First-principles data

Calculations on the etch step (*Si)SiH3 + H2O(g) → *SiH + SiH3(OH)(g) (H2O breaking the last Si-Si back bond) on H-terminated Si(111) with one H per top-layer Si atom (surface area of 1.15 nm² per cell) with rev-vdW-DF2//r2SCAN+rVV10 (remark: not checked against measurements) yield a ΔE_ads before reaction (negative if bound) of -0.12 eV, a reaction energy ΔE = E(separated products) − E(separated reactants) of -0.41 eV, a reaction energy with products still adsorbed, relative to the separated reactants of -0.60 eV and a ΔE_des of the gaseous product of 0.19 eV.
With RPBE//r2SCAN+rVV10, we obtain for the etch step (*CH2)SiF2(CH3) + H2O(g) → *CH3 + SiF2(CH3)(OH)(g) (H2O breaking the last Si-C back bond) on α-cristobalite SiO2(101) surface with 4.9 single silanols/nm² (simulation cell of 1.63 nm²) (remark: not checked against measurements) a ΔE_ads prior to reaction (< 0 when bound) of -0.32 eV, a reaction energy ΔEr (free reactants → free products) of -1.02 eV, an E(separated products) − E(separated reactants) at the best site found of -1.06 eV, a relative energy of the adsorbed product state (separated reactants = 0) of -0.80 eV and a desorption energy E_des of the volatile product of -0.21 eV.